DFT results

When a LiUN₂(001) slab in I4₁/amd (t_film = 13.8 Å) is calculated with DFT-LDA, the work function is 2.19 eV. When a La₂FeCoCGe₂(010) slab in Cm (t_film = 8.0 Å) is calculated with DFT (PBEsol), the work function is 3.84 eV. When the (110) surface of Ta2Co2AlSb in I-42d (8.2 Å film) is calculated with r2SCAN meta-GGA, the work function is 4.32 eV. When a (110) surface slab of NiAu₂Zn (ca. 8 Å thick, outermost gold exchanged for copper) is calculated with HSE06 hybrid DFT, the work function is 4.30 eV. We ran r2SCAN+SOC on a BaSr₈Ca₄(100) slab in I4/m (t_film = 22.1 Å) and found that its work function is 2.58 eV. When a PtZn₃(100) slab in I4/mmm (t_film = 9.5 Å) is calculated with HSE06 hybrid DFT, the work function is 4.43 eV. We ran HSE06 hybrid DFT on the (11-20) surface of TaNbC in P3m1 (4.7 Å film) and found that its work function is 3.44 eV. We ran r2SCAN meta-GGA on an AuSn₂Sb(11-20) slab in R3m (t_film = 6.2 Å) and found that its work function is 4.36 eV. When a ScZrRuAg(110) slab in P4mm (t_film = 6.7 Å) is calculated with HSE06 hybrid DFT, the work function is 3.95 eV. We ran DFT (PBEsol) on the (11-20) surface of SrAuP in P63/mmc (6.5 Å film) and found that its work function is 3.90 eV. We ran WC on a MoPt₂Ag(110) slab in P4/mmm (t_film = 5.9 Å) and found that its work function is 4.81 eV. We ran HSE06 hybrid DFT on a TiIrAl₂(100) slab in I-4m2 (t_film = 9.7 Å) and found that its work function is 4.39 eV. We ran optB86b-vdW on the (001) surface of LaZn2In in Pmma (23.0 Å film) and found that its work function is 3.62 eV. We ran vdW-DF2 on the (100) surface of MoCoNi2Si5 in I-4m2 (3.8 Å film) and found that its work function is 4.76 eV. We ran DFT (PBEsol) on the (100) surface of YCoSi in P4/nmm (7.8 Å film) and found that its work function is 3.46 eV. We ran DFT (PBEsol) on a NbRh₅(100) slab in Cmmm (t_film = 3.8 Å) and found that its work function is 4.89 eV. When the (11-20) surface of Ba2N in R-3m (5.9 Å film) is calculated with r2SCAN meta-GGA, the work function is 2.08 eV. We ran optB86b-vdW on a (100) surface slab of IrSn₄ (ca. 13 Å thick, outermost tin exchanged for lead) and found that its work function is 4.01 eV. We ran HSE06 hybrid DFT on a SrMgAg(100) slab in P4/nmm (t_film = 11.3 Å) and found that its work function is 3.05 eV. When a TaMo₂Si₆(100) slab in C2/m (t_film = 11.8 Å) is calculated with r2SCAN meta-GGA, the work function is 4.90 eV. When a two-dimensional crystal of NiSe in R-3m (4 monolayers) is calculated with DFT-LDA, the work function is 4.74 eV. We ran DFT-LDA on a (10-10) surface slab of VNi₃ (ca. 8 Å thick) and found that its work function is 5.05 eV. We ran DFT (PBEsol) on a NiAgCu₂(100) slab in I4/mmm (t_film = 5.6 Å) and found that its work function is 4.75 eV. When a HfZr₂Rh₂NiAl₃(010) slab in Amm2 (t_film = 18.2 Å) is calculated with vdW-DF3-opt1, the work function is 4.00 eV. When a Ti₂GaSi₃(010) slab in Amm2 (t_film = 3.6 Å) is calculated with rMS-RPBEl, the work function is 4.50 eV. When the (100) surface of LaNi2SnP in P4/nmm (10.6 Å film) is calculated with r2SCAN meta-GGA, the work function is 3.81 eV. We ran HSE06 hybrid DFT on a Nb₄BSi(101) slab in P4/mcc (t_film = 3.8 Å) and found that its work function is 3.74 eV. We ran r2SCAN meta-GGA on a CaPtAl₄(110) slab in Cmcm (t_film = 12.1 Å) (remark: doubtful: the cells may differ in a second way, such as a distortion that only some of them made, so their differences needn't come from the stated change) and found that its work function is 3.61 eV. When the (100) surface of SnGe7C2 in I-4m2 (5.6 Å film) is calculated with HSE06 hybrid DFT (remark: doubtful: the cells may differ in a second way, such as a distortion that only some of them made, so their differences needn't come from the stated change), the work function is 4.88 eV. We ran r2SCAN+SOC on a BaMgAgGe₂(100) slab in I-4m2 (t_film = 6.8 Å) and found that its work function is 3.54 eV. When a NbRu₂RhAl₂(110) slab in P4mm (t_film = 8.6 Å) is calculated with r2SCAN+SOC, the work function is 4.61 eV. We ran v2-sregTM on a V₅Sn(100) slab in Cmmm (t_film = 4.3 Å) and found that its work function is 4.75 eV.